Simulation summary

crystal & symmetry & case & functional & typical distance from Y to the nearest Y [Å] & typical distance from Y to the nearest Al [Å] & typical distance from Al to the nearest Al [Å] \\
\hline
hexagonal YAl$_3$ & P6$_3$/mmc, hexagonal & randomly distributed substitutional Y on Al sites, 6.2 defects per 100 lattice sites, i.e. 8% of the Al sublattice & PBEsol & 3.22 & 2.99 & 2.76 \\